crystal & symmetry & system & theory & remark & formation energy [eV] \\
\hline
Na2HgBr4 & Cmmm & neutral Hg-on-Na antisite, 28-atom cell, from the pure elements & HSE06 & doubtful: it includes the strain energy of another functional's geometry & 3.5 \\
Na2Ga2GeS6 & Fdd2 & neutral Na interstitial, 44-atom cell, from the pure elements & MACE-MPA-0+D3(BJ) (machine-learned potential) & - & -1.3 \\
triclinic La$_2$Cu$_2$P$_3$ & P$\bar{1}$ & neutral vacancy on the lanthanum sublattice (VLa) (10-fold site), 28-atom simulation cell, with respect to the elemental phases & r²SCAN+SOC & doubtful: it includes the strain energy of another functional's geometry & 5.3 \\
monoclinic Ga$_8$P$_2$As$_3$Sb$_3$ & Pm & neutral arsenic-on-gallium antisite (AsGa) (site 6 of 8), 32-atom simulation cell, with respect to the elemental phases & LDA & doubtful: it includes the strain energy of another functional's geometry & 1.7 \\